| Formula | Symmetry | Method | Calculated least direct gap [eV] |
|---|---|---|---|
| BaCo2O4 | C2 | r2SCAN+U | 1.49 |